Si diffusion along the Σ17 (530)[001] symmetric tilt grain boundary in bcc W by RPBE (remark: the same calculation in r2SCAN missed its lab check; may depend on the cell's width) → migration barrier of the pair of substitutional Si and a vacancy on W sites (along [001]) 1.80 eV